Simulation summary

Crystal	Space group	System	Method	Remark	γ_surf [J m-2]	experiment
magnesium lead sulfide (MgPb2S3)	P-3m1	(11-20) facet, film 12.0 angstroms in thickness	r2SCAN	doubtful: the cells may differ in a second way, such as a distortion that only some of them made, so their differences needn't come from the stated change	0.4	-
Zr2CuSi4	Cmcm	(001) surface, 5.5 Å film	HSE06	doubtful: it includes the strain energy of another functional's geometry	2.0	-
intermetallic Ti2Nb2In	C2/m	(110) facet, film 12.7 angstroms in thickness	r2SCAN	-	2.0	-
tantalum ruthenium cobalt silicide (Ta2RuCoSi2)	R-3m	(11-20) facet, film 7.8 angstroms in thickness	r2SCAN	-	2.1	-
yttrium nickel antimonide (YNi4Sb2)	P4_2/mnm	(100) facet, film 3.7 angstroms in thickness	PET-OMat-S (machine-learned potential)	-	1.3	-
cesium scandium manganese bromide (CsScMnBr6)	P312	(11-20) facet, film 6.8 angstroms in thickness	r²SCAN+rVV10	doubtful: it includes the strain energy of another functional's geometry	0.2	-
YScSb	P4/nmm	(100) surface, 10.7 Å film	HSE03	doubtful: it includes the strain energy of another functional's geometry	1.2	-
RbIF	I4/mmm	(001) surface, 10.3 Å film	r2SCAN	-	1.0	-
intermetallic Ba2Au6AgZn	C2/m	(010) facet, film 6.9 angstroms in thickness	PBEsol	-	0.6	-
RuRhCoAl3	P3m1	(11-20) surface, 4.1 Å film	MACE-MPA-0 (machine-learned potential)	-	2.1	-
BaAlGeF	P4/nmm	(101) facet, film 11.6 angstroms in thickness	PBEsol	-	0.7	-
HfSbTe	Immm	(100) facet, film 9.6 angstroms in thickness	PBEsol	-	1.2	-
InSbSnS	R3m	(11-20) facet, film 7.1 angstroms in thickness	HSE06	doubtful: it includes the strain energy of another functional's geometry	0.2	-
Pt2GeSi2	P21/m	(010) surface, 7.2 Å film	PBEsol	-	1.5	-
K2CdSbH	P2_1/m	(100) facet, film 14.1 angstroms in thickness	LAK	doubtful: it includes the strain energy of another functional's geometry	0.2	-
intermetallic Sc2Zn	I4/mmm	(100) facet, film 6.5 angstroms in thickness	HSE06	doubtful: it includes the strain energy of another functional's geometry	1.4	-
MgHg2Se3	Imm2	(010) surface, 12.9 Å film	HSE06	-	0.2	-
intermetallic YRh2Sn	I4/mmm	(100) facet, film 6.7 angstroms in thickness	MACE-MPA-0 (machine-learned potential)	doubtful	1.0	-
CsCl-type RhZn	-	(110) facet, film 14.7 angstroms in thickness	PET-OMAD-S (machine-learned potential)	-	1.9	-
intermetallic W5Ag2	C2/m	(110) facet, film 4.4 angstroms in thickness	r2SCAN	-	2.8	-
W2IrRh	P4/mmm	(110) surface, 7.7 Å film	SG4	doubtful: it includes the strain energy of another functional's geometry	3.7	-
ScPd6Sn2	P-62m	(10-10) surface, 6.5 Å film	r2SCAN	-	1.2	-
tantalum niobium carbide (TaNb3C2)	Pmn2_1	(100) facet, film 7.7 angstroms in thickness	PBEsol	-	3.5	-
intermetallic RhIn4	P4/mmm	(001) facet, film 17.9 angstroms in thickness	r²SCAN+rVV10	doubtful: it includes the strain energy of another functional's geometry	0.8	-
KScS2	R-3m	(11-20) surface, 9.5 Å film	PBEsol	-	0.7	-
intermetallic Ti5NiGa4	P4/mmm	(110) facet, film 7.8 angstroms in thickness	LDA	doubtful: it includes the strain energy of another functional's geometry	1.9	-
Ti4CO	I41md	(110) surface, 7.4 Å film	PBEsol	-	2.9	-
Hf2InC	R3m	(11-20) surface, 9.8 Å film	r2SCAN	-	2.3	-
Ti	R-3m	(11-20) facet, film 4.3 angstroms in thickness	PBEsol	-	2.0	Ti (phase not stated): mean surface energy = 1.69 J/m² (solid-vapor, at the melting point)
intermetallic Nb2RhAl3	P6_3/mmc	(10-10) facet, film 9.0 angstroms in thickness	HSE12	doubtful: it includes the strain energy of another functional's geometry	2.0	-
Zr5Te4	I4/m	(001) surface, 3.8 Å film	r2SCAN	-	1.1	-
hafnium zirconium boride (HfZrB4)	P6/mmm	(11-20) facet, film 9.4 angstroms in thickness	MACE-MPA-0 (machine-learned potential)	-	3.0	-